Computed values

## AgNbS2 (P63/mmc)
HSE06 results
theoretical band-gap energy: 0.10 eV

## RbAg2VBr8 (P-1)
HSE06 results
theoretical band-gap energy: 0.59 eV

## C8H14O6 (P2_1, No. 4)
HSE06 results
theoretical band-gap energy: 5.83 eV

## CaYbHg2Sn2 (P3m1)
r²SCAN results
theoretical band-gap energy: 0.00 eV

## Li6SeO6 (R-3, No. 148)
HSE06 results
theoretical band-gap energy: 4.39 eV

## LiAg2IrF8 (P2/m, No. 10)
HSE06 results
theoretical band-gap energy: 0.63 eV

## Na3MoO4F (Pnma, No. 62)
HSE06 results
theoretical band-gap energy: 6.21 eV

## Ce(IO3)4 (P4_2/n, No. 86)
r²SCAN+rVV10 results
theoretical band-gap energy: 1.89 eV

## CuMg30VO32 (Pmmm, No. 47)
HSE06 results
theoretical band-gap energy: 2.13 eV

## KAgHoCl5 (C2/c, No. 15)
r²SCAN+rVV10 results
remark: 4f levels left out
theoretical band-gap energy: 3.99 eV

## HgGaSCl (P3m1, No. 156)
HSE06 results
theoretical band-gap energy: 1.36 eV

## Ca2ZnCrN4 (Pmn2_1, No. 31)
HSE06 results
theoretical band-gap energy: 1.97 eV

## Ag4SiS4 (C2)
HSE06 results
theoretical band-gap energy: 1.35 eV

## NaV6O11 (Cmc2_1, No. 36)
r²SCAN+U results
theoretical band-gap energy: 0.50 eV

## CsSbSe2 (P2_1/c, No. 14)
HSE06 results
theoretical band-gap energy: 1.92 eV

## NiPd3Sb8 (R-3, No. 148)
r²SCAN results
theoretical band-gap energy: 0.00 eV

## HfNbCAs (P6_3mc, No. 186)
r²SCAN results
theoretical band-gap energy: 0.00 eV

## Ca2AuGeSi2 (Fmmm, No. 69)
r²SCAN results
theoretical band-gap energy: 0.00 eV

## Li2TaN2F (Pmmn, No. 59)
HSE06 results
theoretical band-gap energy: 2.76 eV

## YNi2Ga5 (Immm, No. 71)
r²SCAN results
theoretical band-gap energy: 0.00 eV

## ordered Sr0.5Ca0.5Te2 (P4/nbm, No. 125)
HSE06 results
theoretical band-gap energy: 0.75 eV

## FrAu2As (Cmcm, No. 63)
HSE06 results
theoretical band-gap energy: 1.46 eV

## Hg2WO4 (C2/c)
HSE06 results
theoretical band-gap energy: 2.79 eV

## NbMoAl6 (P4/mmm, No. 123)
r²SCAN results
theoretical band-gap energy: 0.00 eV